DFT results

Zn4CdS4Se in I-4 by BEEF-vdW (remark: doubtful: it includes the strain energy of another functional's geometry) → excess enthalpy over a mechanical mixture of I-4 Cd5S4Se and I-4 Zn5S4Se 4.969 meV per atom
SrAg2GaSi, film, in (100) orientation,, thickness t ≈ 9 Å (ordered-cell indices), Zn substitution at the outermost Ag sites by GGA-PBEsol → calculated E_gap 0.0 eV
Ni7PdCu2Ag2 in P1 by MACE-MPA-0 (machine-learned potential) → volume per atom 13 Å3/atom
Fr2AsOF5 in #107, (100)-oriented surface, 9.5 Å thick film by HSE → surface energy per unit area 0.1 J m-2
NbMoCo5Al in #38 by HSE → calculated E_gap 0.0 eV
Y4Ir2Pd in R-3m by HSE → electronic density of states near the Fermi level (within about 0.4 eV) 0.421 states/eV per atom
Ti2TaZn6 in #191, (10-10)-oriented surface, 18.9 Å thick film by HSE (remark: doubtful: it includes the strain energy of another functional's geometry) → surface energy per unit area 1.7 J m-2
ordered Sc2Mg0.75Zn0.25Ga in #221 by r²SCAN → ΔHf -0.4 eV per atom
Cd6HgS3Te4 in #160, point defect S_Te^× (site 3 of 4), 42-atom simulation cell by r²SCAN → mean radial shift ⟨Δr⟩ of the defect's first neighbours (negative if inward) -0.224 Å, maximum change in position of a host atom 0.319 Å
Zr2Pt3PdSi4 in #115, point defect V_Si^× (site 2 of 3), 40 atoms per supercell, pure elements as reference by HSE (remark: doubtful: it includes the strain energy of another functional's geometry) → defect formation enthalpy ΔHf 1.9 eV
HfAuIn in #187 by r²SCAN+rVV10 → electronic density of states near the Fermi level (within about 0.2 eV) 0.492 states/eV per atom, ⟨vF⟩ 5.317 10⁵ m/s
Ta3W2Fe in #123, point defect Al_Fe, 1/4 substitution by r²SCAN → ΔE_sub -0.4 eV